Computed values

## SiH2Cl2 adsorbed on Ni-terminated δ-Ni2Si(100) (axes b < a < c) precovered with 5.7 Cl per nm², 1.05 nm² cell
rev-vdW-DF2 results
remark: the layer rearranges into a higher form than its reference, and a lower one may exist
closest Si(ads)–Ni(surf) contact: 2.23 Å
closest H(ads)–Ni(surf) contact: 1.55 Å
intramolecular Cl–Si bond length of the adsorbed species: 2.06 Å
longest Si–H bond in the adsorbed species: 1.74 Å